Calculated properties

At the B3LYP-D4/C-PCM level, the intermediate in the aqueous cleavage of the Ge-Cl bond of Ge(OH)3-Cl by HCl (3 further explicit waters, etchant at 1 mol/L, its parts already together, associative path; at this point: adduct) shows a Ge–Cl_LG distance (LG: leaving group) of 2.415 angstrom.